Simulation summary

With DFT (PBEsol), we obtain for orthorhombic Ir1 Si1 U1 [Pnma] a density of states within about 0.4 eV of the Fermi level of 1.707 states/eV per atom, a spin polarisation near the Fermi level of 42.73 % and a largest spin moment on one atom of 0.992 μB.

Calculations on orthorhombic Bi2 In1 O4 Sc3 [Amm2] with HSE06 hybrid DFT yield a density of states within about 0.4 eV of the Fermi level of 0.115 states/eV per atom and a highest zone-centre vibration of the computed cell of 687.6 cm⁻¹.

With r2SCAN+rVV10, we obtain for hexagonal Cr1 Ir3 [P6_3/mmc] a density of states within about 0.4 eV of the Fermi level of 0.710 states/eV per atom, a spin polarisation near the Fermi level of 37.88 % and a largest spin moment on one atom of 1.917 μB.

With DFT (PBEsol), we obtain for tetragonal Al1 Pd1 Zr2 [P4/mmm] a density of states within about 0.4 eV of the Fermi level of 0.738 states/eV per atom.